Compound & Symmetry & Theory & Calculated bandgap [eV] \\
\hline
Cs2Ag2TiSe4 & C222 & HSE & 2.12 \\
cubic Fr2NaAmCl6 & No. 225 & HSE & 3.01 \\
tetragonal Sr2Ca2BiSbO & No. 107 & HSE & 1.36 \\
monoclinic Rb2BaNpS4 & No. 10 & r2SCAN+rVV10 & 0.87 \\
tetragonal Li2MgZrO4 & No. 119 & HSE & 4.71 \\
triclinic Ce3PuN6 & No. 2 & HSE & 1.86 \\
tetragonal SrMgZn & No. 129 & r²SCAN & 0.00 \\
tetragonal SrMg2AuZn & No. 107 & r²SCAN & 0.00 \\
orthorhombic Mg2CoIrAs2 & No. 72 & HSE & 0.00 \\
triclinic C11H24N2O4 & No. 1 & r2SCAN+rVV10 & 5.50 \\
orthorhombic Ni6ZnB3 & No. 36 & r²SCAN & 0.00 \\
triclinic C15H10Cl2O & No. 2 & HSE & 2.96 \\